DFT results

Crystal; Symmetry; Theory; Computed smallest direct gap [eV]; observed
monoclinic Y2O3; C2/m; DFT (PBE); 4.214; Y2O3 (Ia-3): band gap = 5.6 eV (approximate value)
HfZrO4; P-4m2; PBE0@PBE; 7.115; -
Ga2O3; Pbcn; HSE06@PBE; 4.280; Ga2O3 (β, C2/m): smallest direct gap = 4.9 eV (ARPES)
ZnTlGaO4; R3m; PBE0; 2.439; -